Simulation summary

* Mg2CaS3(010) in #71, t_film = 10.8 Å: HSE average distance from each atom to its closest neighbor 2.613 Å, separation of the film's two opposite outermost atomic planes 8.257 Å, min. internuclear distance 2.547 Å